Formula & Symmetry & Theory & Remark & Result \\
\hline
orthorhombic AgBi2SnSe5 & No. 36 & r2SCAN+rVV10 & - & main component V_zz of the EFG tensor at Ag -8.86 ×10²¹ V/m²; (V_xx − V_yy)/V_zz at the Ag site 0.29; main component V_zz of the EFG tensor at Sn -0.35 ×10²¹ V/m²; (V_xx − V_yy)/V_zz at the Sn site 0.37 \\
monoclinic Mg2CuGe2 & No. 12 & r2SCAN meta-GGA & - & average QTAIM charge of Mg 1.61 e; average QTAIM charge of Cu -0.53 e; average QTAIM charge of Ge -1.34 e \\
Ca3LaIr & C2/m & r2SCAN meta-GGA & - & reflectivity at 450 nm 35 %; reflectivity at 550 nm 47 %; reflectivity at 633 nm 56 %; reflectivity at 650 nm 57 % \\
orthorhombic C5H4ClNO & No. 43 & HSE06 hybrid DFT & - & theoretical E_g^dir 4.31 eV; theoretical band gap with SOC 4.24 eV \\
monoclinic Pu2I3F & No. 12 & r2SCAN+rVV10 & - & main component V_zz of the EFG tensor at F -2.94 ×10²¹ V/m²; (V_xx − V_yy)/V_zz at the F site 0.34 \\
orthorhombic Sc6Rh2Au & No. 71 & r2SCAN meta-GGA & - & ratio of absorption cross-section to particle volume for a small sphere suspended in water at wavelengths of 400 to 700 nm 18 μm²/μm³; ratio of absorption cross-section to particle volume for a small sphere suspended in water at wavelengths of 700 to 1350 nm 4.9 μm²/μm³ \\
orthorhombic C5H4Cl2N2O & No. 33 & r2SCAN+rVV10 & - & electron occupation of the 2p subshell per carbon atom 2.4; band center ε_2p − E_VBM of occupied C states -5.26 eV; electron occupation of the 1s subshell per hydrogen atom 0.7; band center ε_1s − E_VBM of occupied H states -4.75 eV; electron occupation of the 2p subshell per oxygen atom 4.2; band center ε_2p − E_VBM of occupied O states -3.72 eV \\
TlPm(SeO3)2 & C2/c & HSE06 hybrid DFT & 4f levels left out & theoretical energy band gap 4.81 eV \\
Ca2PtAg & P21/m & r2SCAN meta-GGA & - & elastic shear modulus 23.4 GPa; Young's modulus (Y) 61.1 GPa; negative ratio of transverse to axial strain 0.31; ρ 6.52 g/cm³; bulk modulus (K) 51.8 GPa; A^U 0.67 \\
tetragonal Cu2MnAlSe4 & No. 82 & r2SCAN meta-GGA & - & C11 77.5 GPa; C12 59.4 GPa; C13 57.5 GPa; C33 86.7 GPa; C44 26.4 GPa; C66 28.3 GPa \\
CaAgGa & C2/m & r2SCAN meta-GGA & - & unscreened Drude plasma frequency ħω_p 4.09 eV; lowest bare plasma energy over all polarisations 3.15 eV; first (lowest) plasmon energy 11.28 eV; plasmonic FOM (−Re ε/Im ε) at 633 nm 0.37; total solar absorptance of an opaque surface 37 %; visible transmittance T_vis at a film thickness of 10 nm 28 % \\
hexagonal Sc4AuC2P & No. 187 & r2SCAN meta-GGA & - & reflectivity at 450 nm 54 %; reflectivity at 550 nm 54 %; reflectivity at 633 nm 51 %; reflectivity at 650 nm 50 % \\